r2SCAN meta-GGA gives the (111) surface of Zr6Hg2O [Fm-3m] a work function of 4.0 eV.
r2SCAN meta-GGA predicts that the (01$\bar{1}$2) Ta$_3$CoB$_5$ surface [R32, no. 155] (spin-restricted) has a work function of 4.3 eV.
DFT (PBEsol) predicts that the (013) TaCoSi surface [Pnma, no. 62] (spin-restricted) has a work function of 4.5 eV.
r2SCAN meta-GGA predicts that the (114) surface of InSnTe2 [P4/mmm] has a work function of 4.4 eV.